Simulation summary

| formula | symmetry | case | theory | remark | result |
|---|---|---|---|---|---|
| Zr2CoAu3 | P4mm, no. 99 | in the Zr2PdAu3 lattice | mBEEF | - | electronic DOS in a window of about ±0.2 eV centered on the Fermi energy 0.414 states/eV per atom; spin polarization near the Fermi level -19.43 %; maximum site-projected spin moment 1.431 Bohr magnetons |
| 4H-elemental silver | P63/mmc, no. 194 | under uniaxial strain of +1% in the [11-20] direction | hybrid DFT (HSE06) | - | electronic DOS in a window of about ±0.2 eV centered on the Fermi energy 0.239 states/eV per atom; average Fermi velocity 15.75 10⁵ m/s |
| Sn2Zr2O | P4/mmm, no. 123 | - | DFT-LDA | - | electronic DOS in a window of about ±0.2 eV centered on the Fermi energy 0.733 states/eV per atom |
| Ce2GeCl2 | P-3m1 | at 4 GPa | PBEsol+SOC | - | electronic DOS in a window of about ±0.2 eV centered on the Fermi energy 2.938 states/eV per atom; maximum site-projected spin moment 0.737 Bohr magnetons; maximum magnitude of the site-projected orbital moment 0.695 Bohr magnetons |
| Hg3PdGa2Al3 | P-62m, no. 189 | - | r²SCAN-L | doubtful | electronic DOS in a window of about ±0.2 eV centered on the Fermi energy 0.392 states/eV per atom |
| Mg4La2PtZn | Amm2, no. 38 | - | DFT (r2SCAN) | - | electronic DOS in a window of about ±0.2 eV centered on the Fermi energy 0.581 states/eV per atom; Hill-averaged shear modulus G_H 26.99 GPa; Young's modulus (Voigt–Reuss–Hill average) 69.25 GPa; Poisson's ratio (Hill) 0.283; longitudinal wave speed c_L in a polycrystal 4.027 km/s; transverse wave speed c_T in a polycrystalline solid 2.216 km/s |
| CrAg2 | Cmcm, no. 63 | - | SOGGA | not the ground state | electronic DOS in a window of about ±0.2 eV centered on the Fermi energy 0.561 states/eV per atom; spin polarization near the Fermi level 18.11 %; maximum site-projected spin moment 3.695 Bohr magnetons |
| NbIrSi | Imma, no. 74 | - | optB88-vdW | - | electronic DOS in a window of about ±0.2 eV centered on the Fermi energy 0.543 states/eV per atom |